Simulation summary

MoP (molybdenum phosphide) [P6̄m2, hexagonal], (101̄0) cleavage, WC-type structure, cut between atomic planes 1.87 Å apart, with P outermost on one side and Mo on the other, reconstructed in a cell of 6.36 × 6.47 Å
functional: RPBE on rescaled r2SCAN geometries
remark: not checked against measurements; may be of another magnetic state
relaxed work of separation W_sep for the lowest-energy structure found with r2SCAN (both surfaces combined): 3.32 J/m2

Re (rhenium) [P6₃/mmc, hexagonal], (101̄1) cleavage, cut between atomic planes 1.75 Å apart
functional: PBEsol on rescaled r2SCAN geometries
remark: not checked against measurements; in r2SCAN the structure is unstable, or nearly so, even before it's strained
work of cleavage into two relaxed (1×1) surfaces: 7.42 J/m2
unrelaxed work of separation (both surfaces combined): 7.60 J/m2
peak cohesive stress in unrelaxed cleavage, approximated by the stress at r2SCAN's peak-stress opening: 50.1 GPa

Cu (copper) [Fm3̄m, cubic], brittle cleavage along a (100) sheet of La solutes occupying Cu lattice sites, 3.92 La per nm² or 1 per 4 primitive cells of the plane, neutral cell, cut between atomic planes 1.79 Å apart
functional: DFT (r2SCAN)
remark: not checked against measurements
relaxed W_sep (total for the two surfaces): 1.282 J/m2

Rh [Fm-3m], cleavage through a sheet of W on Rh sites in the (111) plane, 4.0 W per nm² or 1 per 4 primitive cells of the plane, neutral cell, cut between atomic planes 2.19 Å apart
functional: r2SCAN+rVV10 on r2SCAN geometries
remark: not checked against measurements; r2SCAN probably overstates the clean faces' magnetism
relaxed W_sep (total for the two surfaces): 5.70 J/m2

HfC [Fm-3m], cleavage on the (111) plane, cut between atomic planes 1.34 Å apart, with Hf outermost on one side and C on the other
functional: r2SCAN+rVV10 on r2SCAN geometries
remark: not checked against measurements; r2SCAN probably overstates the clean faces' magnetism; may depend on the slab's thickness
work of cleavage into two relaxed (1×1) surfaces: 11.07 J/m2

BeTe (beryllium telluride) [F4̄3m, cubic], (100) cleavage, cut between atomic planes 1.42 Å apart, with Be outermost on one side and Te on the other
functional: PBEsol on rescaled r2SCAN geometries
remark: not checked against measurements; the clean faces are a reconstruction, which may need heat to form; may depend on the slab's thickness
work of cleavage into two relaxed (1×1) surfaces: 3.05 J/m2

NbC [Fm-3m], cleavage on the (111) plane, cut between atomic planes 1.29 Å apart, with C outermost on one side and Nb on the other
functional: DFT (r2SCAN)
remark: not checked against measurements; r2SCAN probably overstates the clean faces' magnetism; may depend on the slab's thickness
work of cleavage into two relaxed (1×1) surfaces: 8.43 J/m2

CoSi [P213], cleavage on the (110) plane, B20 structure, cut between atomic planes 0.39 Å apart, with Si outermost on both sides
functional: r2SCAN+rVV10 on r2SCAN geometries
remark: not checked against measurements; r2SCAN probably overstates the clean faces' magnetism
work of cleavage into two relaxed (1×1) surfaces: 4.79 J/m2
unrelaxed work of separation (both surfaces combined): 4.99 J/m2
peak cohesive stress in unrelaxed cleavage, approximated by the stress at r2SCAN's peak-stress opening: 40.4 GPa